{"formula": "ceria (CeO₂)", "sg": "#225", "case": "C_Ce center", "xc": "DFT-r2SCAN", "Bader charge on C for defect charge state q = +4 [e]": 2.33, "Bader charge on C for defect charge state q = 0 [e]": 2.33}
{"formula": "HfO₂", "sg": "#14", "case": "monoclinic baddeleyite phase, a < b < c, β = 100°, [001] tension, all other stress components relaxed", "xc": "DFT-r2SCAN", "remark": "not checked against measurements", "engineering strain corresponding to the ideal tensile strength [%]": 7.5}
{"formula": "PdAl", "sg": "#198", "case": "Cᵢ center", "xc": "DFT-PBEsol", "remark": "not checked against measurements", "relative formation energy of C (most stable site = 0) under extreme Pd-rich conditions, at which a native defect forms at no energy cost [eV]": 0.00, "relative formation energy of C (most stable site = 0) under extreme Al-rich conditions, at which a native defect forms at no energy cost [eV]": 0.00, "ΔE_f relative to the most stable C site (midpoint chemical potentials) [eV]": 0.00}
{"formula": "amorphous In-Ga-Zn oxide (In:Ga:Zn = 2:1:1)", "case": "nearest metal to an H on metal at an O vacancy holding one H (charge +1)", "xc": "DFT-r2SCAN", "remark": "such values missed their lab check, which had only other elements; a learned potential made the glass; some sites include a lasting rearrangement of the glass", "¹¹⁵In NMR quadrupolar coupling magnitude abs(C_Q), averaged over 7 In sites [MHz]": 249, "magnitude of the ¹¹⁵In NQCC C_Q, lowest of 7 In-occupied sites [MHz]": 136, "max abs(C_Q) for ¹¹⁵In over 7 sites where that atom is In [MHz]": 406, "variability (1 SD) in the magnitude of the ¹¹⁵In QCC (C_Q) across 7 In-occupied sites [MHz]": 107}
{"formula": "amorphous In-Ga-Zn-O (In:Ga:Zn = 4:2:3)", "case": "O atom (bonded to 3 In and 1 Ga; to 2 In and 1 Ga without the defect; 3.56 Å from the defect) at an O vacancy (charge +2; the missing O was bonded to 2 In, 1 Ga and 1 Zn; nearest metals Zn at 2.0 Å, In at 2.2 Å, Ga at 2.3 Å, In at 2.6 Å and Zn at 3.1 Å)", "xc": "LAK on r2SCAN geometries", "remark": "such values missed their lab check; a learned potential made the glass", "¹⁷O quadrupolar coupling constant C_Q [MHz]": 2.08}
{"formula": "heavily doped SiGe (F-43m) with 3.7% substitution of Si by Al ([Al] = 8.7×10²⁰ cm⁻³)", "case": "ordered alloy supercell, periodic charge-neutral doping, pristine r2SCAN lattice constants", "xc": "DFT-r2SCAN", "remark": "the same calculation in HSE06 missed its lab check", "change in m_opt with SOC relative to without SOC (undoped host, RBA, matched hole density) [%]": 8}
{"formula": "one W atom on free-standing monolayer 1H-WSe2 with one W vacancy", "xc": "r2SCAN+rVV10", "remark": "not checked against measurements; the atom falls into the opening, which then holds it; leaving the opening costs more", "through-sheet diffusion barrier from above, starting at the landing site [eV]": 0.00, "crossing barrier from the lower face to the upper face, with the landed adatom as initial state [eV]": 0.00}
{"formula": "RhSi", "sg": "#62", "case": "Oᵢ center, in equilibrium with H₂O and H₂ at 1 bar each, compound phases excluded", "xc": "DFT-r2SCAN", "remark": "not checked against measurements", "log10 of the oxygen solubility (atoms per host atom) at 100 °C": -36.9, "log10 of the oxygen solubility (atoms per host atom) at 400 °C": -21.5, "log10 of the oxygen solubility (atoms per host atom) at 800 °C": -14.2}
{"formula": "gas-phase ion-pair formation e⁻ + ZrMeF3 → ZrMeF2⁺ + F⁻ + e⁻", "xc": "CCSD(T)//ωB97X-D3(BJ)", "remark": "not checked against measurements", "reaction threshold energy from thermochemistry at 0 K [eV]": 10.87}
{"formula": "zinc-blende GeSi", "sg": "F-43m", "case": "Au on Ge's site, ordered model, charge -1, no free-carrier scattering", "xc": "HSE06 (partly with r2SCAN force constants) + T-matrix and Boltzmann transport", "remark": "the same calculation in r2SCAN missed its lab check on dopants that give free carriers; rough, as it's largely extrapolated to long waves; rough, as its electronic state depends on the k-points; the real, disordered material conducts heat much less well; the force constants are rough", "lattice thermal conductivity at 300 K for a defect concentration of 1 × 10²¹ cm⁻³ [W m⁻¹ K⁻¹]": 8.42}
{"formula": "α-Ga₂O₃", "sg": "#167", "case": "La_Ga center", "xc": "DFT-HSE06", "La–O nearest-neighbour bond length for charge +3 [Å]": 2.21, "displacement of La from the lattice site in charge state +3 [Å]": 0.63, "La–O nearest-neighbour bond length for charge +1 [Å]": 2.19, "displacement of La from the lattice site in charge state +1 [Å]": 0.51, "La–O nearest-neighbour bond length for charge 0 [Å]": 2.18, "displacement of La from the lattice site in charge state 0 [Å]": 0.49}
{"formula": "gas-phase reaction SiCl3(NC4H8) → SiCl3 + NC4H8", "case": "NC4H8: pyrrolidino", "xc": "a collision-limit estimate on r2SCAN-D4//PBE0-D3(BJ)", "remark": "not checked against measurements", "common logarithm of an upper bound on the high-pressure-limit rate constant in s⁻¹ at 200 °C": -20.7, "common logarithm of an upper bound on the high-pressure-limit rate constant in s⁻¹ at 300 °C": -13.6, "common logarithm of an upper bound on the high-pressure-limit rate constant in s⁻¹ at 400 °C": -8.7}
{"formula": "formation of CN* and H* from HCN* on the Al/Ni-terminated NiAl(110) slab with Al(CH₃) preadsorbed at a surface density of 7.5 nm⁻²", "case": "0.94 nm² of surface per periodic cell", "xc": "harmonic transition-state theory on rev-vdW-DF2", "remark": "this method missed its lab check on clean surfaces' barriers; an adsorbed state may be short-lived; the barrier may be too high, as the path starts above the reactants' lowest state; the saddle has no imaginary mode on a rigid slab; the layer rearranges into a higher form than its reference, and a lower one may exist; may be too fast, as any rise to the separated fragments isn't counted", "log₁₀ of the forward rate constant k_f (s⁻¹) at 200 °C": -6.2, "log₁₀ of the forward rate constant k_f (s⁻¹) at 300 °C": -2.7, "log₁₀ of the forward rate constant k_f (s⁻¹) at 400 °C": -0.2}
{"formula": "the reaction COOH* → CO* + OH* on W(110)", "xc": "r2SCAN+rVV10//rev-vdW-DF2", "remark": "not checked against measurements", "surface reaction energy ΔE, each adsorbate in its own cell [eV]": -1.25}
{"formula": "clean (010)-oriented NiSi surface (Pnma convention, b shorter than a and c)", "case": "B atom (in BF2; bonded to 2 F, and to Si of the surface) of reacted BF3 (split into BF2 (on Si) and F (on Si)), adsorption density 0.89 nm⁻²", "xc": "PBEsol ΔSCF on r2SCAN+rVV10 geometries", "remark": "its lab check passed, but had no case like this; the thin slab distorts; the surface is metastable, as it has a lower form; other products may be lower", "Fermi-referenced B 1s XPS binding energy calibrated to a single measured peak [eV]": 191.78}
{"formula": "GaN", "case": "Vac_Ga–O_N complex, charge +1, spin 3/2, about Cs symmetry, nucleus: Ga with 4 N at 1.93 to 1.95 Å, 1.93 Å from the atom with the most spin", "xc": "PBEsol on HSE06 geometries", "remark": "a state with opposed spins is lower; the ground state is unsure; the isotropic part lacks core polarization", "isotropic hyperfine parameter a(⁶⁹Ga) [MHz]": -29.0, "dipolar hyperfine coupling T(⁶⁹Ga) (A∥ = A_iso + 2T) [MHz]": 0.60}
{"formula": "(2,4-dimethylpentadienyl)(ethylcyclopentadienyl)ruthenium adsorbed on bare RuO2(110)", "case": "coverage 0.85 per nm², intact", "xc": "vdW-DF2", "shortest bond from adsorbate C to surface Ru [Å]": 2.40}
{"formula": "oxygen replacing one molybdenum atom 1.2 Å beneath the silicon-terminated (101̄1) face of hexagonal MoSi₂", "case": "O displaced from the lattice site after relaxation", "xc": "rev-vdW-DF2", "remark": "this method missed its lab check on pure metals", "formation energy of substitutional O on the Mo site relative to H₂O(g) − H₂(g) and Mo(s) [eV]": 0.85, "solute segregation energy (zero at the corresponding site 4.6 Å deep, negative where this site is more stable) [eV]": -2.17}
{"formula": "5-layer stack of BN in Ab Ca Ab Ca Ac stacking", "case": "bottom-up stacking notation, uppercase anions", "xc": "HSE06 on r2SCAN+rVV10 geometries", "remark": "not checked against measurements", "atom-averaged electrostatic potential of layer 2 minus that of layer 1 (counting from the bottom) [mV]": -87.8, "atom-averaged electrostatic potential of layer 3 minus that of layer 2 (counting from the bottom) [mV]": 111.1, "atom-averaged electrostatic potential of layer 4 minus that of layer 3 (counting from the bottom) [mV]": -112.2, "atom-averaged electrostatic potential of layer 5 minus that of layer 4 (counting from the bottom) [mV]": -23.4}
{"formula": "amorphous Ga-Zn oxide (Ga:Zn = 1:1)", "case": "O atom (bonded to 2 Ga and 1 Zn; 3.79 Å from the defect) at interstitial H (charge -1; as a hydroxyl; nearest metals Ga at 2.4 Å, Zn at 2.4 Å, Ga at 2.7 Å, Ga at 2.8 Å and Ga at 2.8 Å)", "xc": "HSE06 on r2SCAN geometries", "remark": "such values missed their lab check; a learned potential made the glass; metals trap two of the electrons, and in HSE06 such forms are almost never as stable as charge +1; includes a lasting rearrangement of the glass", "¹⁷O quadrupolar coupling constant C_Q [MHz]": 5.67}
{"formula": "interstitial O in amorphous In-Zn oxide (In:Zn = 1:1)", "case": "charge -2, as an oxide ion, with O bonded to Zn at 1.95 Å, In at 2.13 Å, In at 2.21 Å, Zn at 2.38 Å", "xc": "DFT-r2SCAN", "remark": "a learned potential made the glass", "maximum harmonic wavenumber ν̃_max of the defect atoms, host held fixed [cm^-1]": 515, "net Bader charge of that oxygen atom [e]": -1.30}
{"formula": "I⁺ fragment ion production via e⁻ + PtI₃ → PtI₂ + I⁺ + 2e⁻ in the gas phase", "xc": "CCSD(T)//ωB97X-D3(BJ)", "remark": "not checked against measurements; includes a large, rough spin-orbit shift", "reaction threshold energy from thermochemistry at 0 K [eV]": 11.55}
{"formula": "ZrO2", "sg": "P42/nmc", "case": "interstitial Ar", "xc": "G₀W₀@r2SCAN + r2SCAN relaxation energies", "remark": "a lower state may be missing; the carriers may be the host's own; the host's gap may be too narrow; the carriers probably lie mostly on the host's atoms; not converged with the cell's size; not checked against measurements", "acceptor ionization energy (0/1−) [eV]": 5.48}
{"formula": "amorphous In-Ga-Zn-O (In:Ga:Zn = 3:1:2)", "case": "Zn atom (neighbours O at 1.92, 1.93, 2.01 and 2.07 Å; nearest metal Ga at 3.07 Å; 2.28 Å from the defect) at interstitial H (charge +1; as a hydroxyl; nearest metals Zn at 2.3 Å, Ga at 2.4 Å, Zn at 2.7 Å, In at 2.8 Å and Ga at 2.9 Å)", "xc": "DFT-r2SCAN", "remark": "not checked against measurements; a learned potential made the glass; without the cell's charged background, about 0.2 eV higher per unit of positive charge; with the core hole its sign may differ", "initial-state contribution to the Zn 1s binding energy shift from the average over Zn atoms in the defect-free film [eV]": 0.43, "ΔE_B(Zn 1s, initial state) with respect to the same site in the defect-free cell [eV]": 0.46}